At the r2SCAN on HSE06 geometries level, the complex formed by an oxygen vacancy and nitrogen on the oxygen site (V$_\text{O}$–N$_\text{O}$) in sapphire (Al$_{2}$O$_{3}$) (charge +2, spin 1/2, about C1 symmetry, nucleus: Al with 4 O at 1.80 to 1.92 Å and 1 N at 1.92 Å, 1.92 Å from the atom with the most spin) (remark: the isotropic part lacks core polarization) shows an isotropic ²⁷Al HFCC of -20.9 MHz and an axial part b of the aluminum-27 hyperfine interaction (A∥ = A$_{iso}$ + 2b) of 1.08 MHz.